With rVV10, we obtain for a 2D sheet of chromium selenide bromide (CrSeBr) (P3m1) (1 layer) (remark: doubtful) an E_vac − E_CBM of 4.17 eV.
Calculations on a 2D sheet of Pt3 Se10 Ti2 (C2/m) (1 layer) with EV93 yield an E_vac − E_CBM of 4.50 eV.